DFT results

At the r2SCAN meta-GGA level, an O atom (bonded to 1 In, 1 Ga and 1 Zn; to 2 In, 1 Ga and 1 Zn without the defect; 2.57 Å from the defect) at an O vacancy holding one H (charge -1; as H on metal; the missing O was bonded to 3 In and 1 Ga; nearest metals Ga at 2.0 Å, Ga at 2.2 Å, In at 2.3 Å, In at 2.3 Å and In at 2.9 Å) in glassy InGaZnO4 (remark: not checked against measurements; a learned potential made the glass; metals trap two of the electrons, and in HSE06 such forms are almost never as stable as charge +1; includes a lasting rearrangement of the glass; without the cell's charged background, about 0.2 eV higher per unit of positive charge; with the core hole its sign may differ) shows an initial-state O 1s core-level binding energy shift relative to the O average in the defect-free film of -0.33 eV and an initial-state ΔBE(O 1s) vs. the same atom without the defect of -0.62 eV.